Simulation summary

| compound | symmetry | system | functional | remark | calculated E_gap [eV] |
|---|---|---|---|---|---|
| AlAsGeSe | P3m1, no. 156 | on the lattice of AlAsSiSe | PBEsol+D3(BJ) | doubtful: the gap is so narrow that the bands may be crossed or inverted | 0.02 |
| ordered Mg0.2Cd0.2Hg0.6O | P1, no. 1 | - | GGA-PBEsol | doubtful: two programs disagree under PBEsol | 0.58 |